| Formula | Space group | System | Functional | Result |
|---|---|---|---|---|
| TaRuNiCu | Pmmm | -2.4% biaxial strain in the (001) plane | r2SCAN | longest distance from Cu to its first shell of neighbours 2.748 Å; strain normal to the (001) plane 2.313 % |
| SnPbSi2O8 | C2/m | - | r2SCAN | volume 10.3 Å³ per atom |